DFT results

We ran r2SCAN with HSE06 band edges + a hydrogenic model with r2SCAN's band mass on Cl on O's site in cubic SrTiO3 (space group Pm-3m) (in the growth that favours it most, with chemical potentials relative to the elements of -3.13 eV for Cl and -4.68 eV for O) (remark: not converged with the cell's size; not checked against measurements) and found that its defect formation energy of the 0 charge state for E_F at the valence band edge is 2.34 eV. We ran r2SCAN with HSE06 band edges on As_i in Al7BN8 (space group Cm) (ordered alloy, at the chemical-potential limit that minimizes the defect formation energy, μ_As = 0 eV referenced to the element) (remark: a lower state may be missing; an unsure finite-size correction; not checked against measurements) and found that its defect formation energy of the +3 charge state for E_F at the valence band edge is -1.46 eV.